Simulation summary

crystal & space group & system & functional & remark & result \\
\hline
bare Si0.5Ge0.5(100), with buckled dimers (p(2×2)) & - & one impact of a neutral 50 eV Ar atom, incident along the normal, on a line that passes 0.68 Å from Ge 4.4 Å below the top and 1.25 Å from Si 5.8 Å below the top, slab at 0 K, depths below the host's highest atom, negative above it & r2SCAN molecular dynamics & one trajectory, not a mean & kinetic energy of the slab (at 26.4 fs) 0.42 eV; kinetic energy of the slab (at 31 fs) 0.74 eV; kinetic energy of the slab (at 38.5 fs) 10.54 eV; kinetic energy of the slab (at 75.8 fs) 31.50 eV; kinetic energy of the slab (at 206.8 fs) 6.83 eV; kinetic energy of the slab (at 332.8 fs) 4.85 eV \\
the reaction Hf(NH3)Cp2Cl* → Hf(NH2)Cp2Cl* + H* on Hf/N-terminated HfN(100) & - & - & harmonic transition-state theory on RPBE//rev-vdW-DF2 & - & log10 of the forward rate constant in s⁻¹ (200 °C) 4.9; log10 of the forward rate constant in s⁻¹ (300 °C) 6.3; log10 of the forward rate constant in s⁻¹ (400 °C) 7.3; log10 of the backward rate constant in s⁻¹ (300 °C, per site at unit coverages) -6.4 \\
Mo & Im-3m & cleavage through a sheet of interstitial N in the (100) plane, 2.52 N per nm² or 1 per 4 primitive cells of the plane, neutral cell, cut between atomic planes 1.58 Å apart & RPBE on rescaled r2SCAN geometries & not checked against measurements; may be of another magnetic state & change in the relaxed work of separation per N atom (its segregation energy from the crystal to the new surface, negative if it embrittles) -2.69 eV; relative change in the relaxed work of separation (from the pure crystal's) -17.9 %; relaxed work of separation (both faces together) 4.89 J/m² \\
monoclinic ZrO2 & P21/c & Hf on Zr's site next to interstitial O, charge -1, spin 1/2, about C1 symmetry, nucleus: Zr with 8 O at 2.07 to 2.36 Å, 2.21 Å from the atom with the most spin & HSE06 & this charge is never the stable one; the isotropic part is numerically unsure by about 3 MHz; the isotropic part lacks core polarization & principal ⁹¹Zr hyperfine value (smallest in size) 11.8 MHz; principal ⁹¹Zr hyperfine value (middle in size) 12.5 MHz; principal ⁹¹Zr hyperfine value (largest in size) 13.6 MHz \\
AlN (aluminum nitride) & - & H interstitial defect complexed with a Ti-for-Al substitution, charge -2, spin 1, about Cs symmetry, nucleus: H with 1 Ti at 1.76 Å and 2 Al at 1.78 Å, part of the defect, 1.76 Å from the atom with the most spin & DD-PBE0 on HSE06 geometries & - & isotropic ¹H hyperfine coupling a -17.2 MHz; axial ¹H hyperfine coupling b (A∥ = a + 2b) 9.32 MHz; net spin on the atom (in its Voronoi cell) 0.102 electrons \\
cuprite copper(I) oxide & - & H interstitial defect complexed with a Zn-for-Cu substitution, charge 0, C1 but nearly Cs symmetry, local vibrational mode: the 3rd highest of 3, in a phonon gap & r²SCAN & the structure may be metastable in r2SCAN; may lie within the host's longitudinal optical band & share of the mode's kinetic energy (on the defect's H) 0.56; share of the mode's kinetic energy (on a nearby O, the highest in share of 3 such) 0.14; share of the mode's kinetic energy (on a nearby O, the 2nd highest in share of 3 such) 0.08; share of the mode's kinetic energy (on a nearby O, the 3rd highest in share of 3 such) 0.07; angle of the motion from a ⟨110⟩ direction (for the defect's H) 2 degrees \\
C-substituted m-phase Hf0.5Zr0.5O2 (P21/c) with an anion-site C fraction of 1.56% and a compensating O-vacancy fraction of 1.56% & - & stress-free, one quasi-random Hf16Zr16CO62 cell & PBEsol & not checked against measurements & mean optical permittivity 5.26 \\
amorphous oxide with a metal composition of In:Ga:Zn = 3:1:1 & - & O atom (bonded to 2 In and 2 Zn; 3.81 Å from the defect) at interstitial H (charge +1; as a hydroxyl; nearest metals In at 2.4 Å, Zn at 2.6 Å, In at 2.6 Å, In at 2.9 Å and Ga at 3.0 Å) & LAK on r2SCAN geometries & such values missed their lab check; a learned potential made the glass & quadrupole coupling C_Q of ¹⁷O 3.02 MHz \\
bare W(110) & - & N atom (in CH3N; bonded to C, and to 3 W of the surface) of the adsorbed product of the step NMe2* → NMe* + CH3* (earlier: NMe2 is adsorbed alone), coverage 0.88 per nm² & r2SCAN ΔSCF on r2SCAN+rVV10 geometries & its lab check passed, but had no case like this; the product may have lower forms & core-level N 1s binding energy (from the Fermi level, calibrated to one measured line) 397.48 eV \\
BaF2 (barium fluoride) & Fm-3m, no. 225 & fluorite-type structure, in tension along [100], other stresses relaxed & r²SCAN & past the first instability in r2SCAN & transverse strain (perpendicular to the load and to [010], at 47.5% tensile strain) -3.8 %; transverse strain (perpendicular to the load and to [010], at 50% tensile strain) -3.2 %; transverse strain (perpendicular to the load and to [010], at 52.5% tensile strain) -2.6 %; transverse strain (perpendicular to the load and to [010], at 55% tensile strain) -1.8 %; transverse strain (perpendicular to the load and to [010], at 57.5% tensile strain) -0.9 % \\
Ge(111) with a monolayer of H (one on each outermost Ge atom) & - & etch step (*Ge)GeF3 + HF(g) + NH3(g) → *GeH + GeF4(g) + NH3(g) (HF breaking the last Ge-Ge back bond, with NH3 as the proton's relay; once the site has reacted with 2 HF), 1.25 nm² cell & RPBE//r2SCAN+rVV10 & not checked against measurements & co-adsorption energy of both molecules before reaction (negative if bound) -0.56 eV \\
N vacancy near the interface of SiO2 on Si3N4 (model 2) & - & 4.9 Å into the amorphous Si3N4 from interface 2, at a site bonded to 3 Si & HSE06 & one site in one model; a metastable level; not converged with the cell's size; this method missed its lab check; includes rebonding & vertical level above valence band of amorphous Si3N4 (charge 0 to -1) 3.62 eV; relaxation energy after the vertical transition (charge 0 to -1) 1.54 eV; vertical level above valence band of amorphous Si3N4 (charge -1 to 0) 0.81 eV; relaxation energy after the vertical transition (charge -1 to 0) 1.26 eV; mass-weighted displacement ΔQ between the charge states (0/-1) 4.0 amu^½ Å \\
HfZrO4 (HZO) & Pc, no. 7 & vacant O site complexed with a La-for-Zr substitution, polar orthorhombic phase, Hf and Zr in alternate (001) planes, charge 0, spin 1/2, on the O site with 1 Hf and 2 Zr at a mean 2.11 Å, about C1 symmetry, nucleus: Hf with 7 O at 2.03 to 2.26 Å, 3.51 Å from the atom with the most spin & PBEsol on HSE06 geometries & the isotropic part lacks core polarization & isotropic ¹⁷⁷Hf hyperfine coupling a 24.5 MHz; axial ¹⁷⁷Hf hyperfine coupling b (A∥ = a + 2b) 0.72 MHz \\
CoSi2 (cobalt disilicide) & Fm-3m, no. 225 & Nb-for-Co substitution & optB86b-vdW on r2SCAN geometries & not checked against measurements & solution energy (against bulk Nb and bulk Co) 2.74 eV \\
h-boron nitride & - & B on the N site, at the measured lattice, charge +1, spin 1/2, about C1 symmetry, nucleus: B with 2 N at 1.41 to 1.44 Å and 1 B at 1.83 Å, 1.83 Å from the atom with the most spin & PBEsol on HSE06 geometries & the state is in doubt & isotropic ¹¹B hyperfine coupling a 107 MHz; axial ¹¹B hyperfine coupling b (A∥ = a + 2b) 14.8 MHz; quadrupole coupling eQVzz/h of ¹¹B 3.41 MHz; net spin on the atom (in its Voronoi cell) 0.178 electrons \\
amorphous In-Zn-O with In:Zn = 1:2 & - & O atom (bonded to 2 In and 2 Zn; 3.84 Å from the defect) at interstitial H (charge +1; as a hydroxyl; nearest metals In at 2.5 Å, In at 2.5 Å, In at 2.6 Å, In at 2.7 Å and In at 3.5 Å) & HSE06 on r2SCAN geometries & such values missed their lab check; a learned potential made the glass; includes a lasting rearrangement of the glass & quadrupole coupling C_Q of ¹⁷O 2.31 MHz \\
amorphous In-Zn oxide (In:Zn = 2:1) & - & O atom (bonded to 2 In and 2 Zn; 3.15 Å from the defect) at interstitial H (charge -1; as H on metal; nearest metals In at 1.8 Å, In at 1.9 Å, Zn at 2.6 Å, In at 3.2 Å and Zn at 3.5 Å) & r²SCAN & such values missed their lab check; a learned potential made the glass; usually not the lowest form at this charge; the sign means little, as η is near 1 & quadrupole coupling C_Q of ¹⁷O 1.41 MHz; field-gradient asymmetry η 0.94 \\
Ru(0001), with a quarter layer of O in hcp hollows (2×2) & - & C atom (bonded to 3 H and N; C-N 1.46 Å) of intact adsorbed SiH2(NMe2)2, coverage 0.99 per nm² & PBEsol ΔSCF on r2SCAN+rVV10 geometries & not checked against measurements; at best metastable, as a reacted form is lower; a bond of the surface opens & core-level C 1s binding-energy shift (relative to C bonded to 3 H and N in gaseous SiH2(NMe2)2, after adding the adsorbate-free surface's work function) -0.89 eV \\
amorphous In-Ga-Zn oxide (In:Ga:Zn = 2:3:1) & - & O atom (bonded to 2 Ga and 2 Zn; 2.68 Å from the defect) at an O vacancy (charge 0; the missing O was bonded to 1 In and 2 Ga; nearest metals Ga at 1.6 Å, In at 1.7 Å, Ga at 2.2 Å, Zn at 2.9 Å and In at 3.1 Å) & HSE06 on r2SCAN geometries & such values missed their lab check; a learned potential made the glass & quadrupole coupling C_Q of ¹⁷O 2.95 MHz \\
Al7BN8 & Cm, no. 8 & Pt interstitial defect, an ordered alloy & HSE06 & a lower state may be missing; this method missed its lab check on levels & zero phonon line (electron capture at charge +1) 3.71 eV; relaxation energy (electron capture at charge +1) 0.87 eV; mean phonon energy (electron capture at charge +1) 81 meV; lower bound on the Huang Rhys factor (electron capture at charge +1) 10.8; classical barrier to nonradiative capture (electron capture at charge +1) 2.31 eV; emission peak if radiative (electron capture at charge +1) 2.84 eV \\
LiF(100) & - & ligand transfer F* + SiBr(CH3)3 → Br* + SiF(CH3)3, which hands Br to a top Li atom (originally bonded to 5 F), 1.18 nm² cell & RPBE//r2SCAN+rVV10 & r2SCAN+rVV10 missed its lab check on barriers & activation barrier (from the adsorbed state) 1.52 eV; transition-state energy (relative to the separated reactants) 1.86 eV; reverse barrier (from the adsorbed products) 0.84 eV \\
gas-phase reaction NiCp2 + H2O → NiCp(OH) + CpH & - & - & CCSD(T)//PBE0-D3(BJ) & not checked against measurements; the program warned about an electronic state; the barrier from the reactants' complex may be much higher & activation enthalpy at 298 K (one step, from separated reactants) 127.8 kJ/mol \\
amorphous oxide with a metal composition of In:Ga:Zn = 2:1:2 & - & O atom (bonded to 1 In, 1 Ga and 1 Zn; 3.96 Å from the defect) at interstitial H (charge +1; as a hydroxyl; nearest metals Zn at 2.4 Å, Zn at 2.5 Å, Zn at 2.5 Å, In at 2.6 Å and In at 3.0 Å) & LAK on r2SCAN geometries & such values missed their lab check; a learned potential made the glass; includes a lasting rearrangement of the glass & quadrupole coupling C_Q of ¹⁷O 4.48 MHz \\
hydrogenated amorphous silicon carbonitride (a-SiCN:H, 21 at.% H, Si46N32C26H28 cell) & - & reaction Si-C + H2 → Si-H + H-C of one molecule with one Si-C bond, at one 1.91 Å bond picked as typical, with the attacked Si bonded to 2 N and 2 C, and the leaving C to 1 H and 3 Si at angles of 97°, 112° and 127° to the bond & r2SCAN+rVV10 & the glass is a bond-switching model; this glass's gap and easiest reactions may be those of defects & zero-point correction to the energy of the molecule beside the bond before it reacts (relative to the free gas and the empty glass) 0.06 eV; zero-point correction to the reaction energy (from the free gas and the empty glass) 0.31 eV \\